trigonal PtSeTe (space group P3m1), free-standing 2D crystal, 1-layer by DFT (PBEsol) → calculated bandgap 0.9 eV
InGa5Te5Se, sheet by DFT (PBE) (remark: doubtful) → electron affinity (EA) 4.0 eV
monoclinic CdPd7Si4 (space group Cm), dopant pair: middle by DFT (r2SCAN) (remark: doubtful: the cells may differ in a second way, such as a distortion that only some of them made, so their differences needn't come from the stated change) → density of states within about 0.4 eV of the Fermi energy 0.291 states/eV per atom, energy of the pair relative to the two isolated defects -0.884 eV
MgZnO2 (space group Cmmm), (010) surface, 3.9 Å film by DFT (PBEsol) (remark: doubtful: it includes the strain energy of another functional's geometry) → surface energy per unit area 3.4 J m-2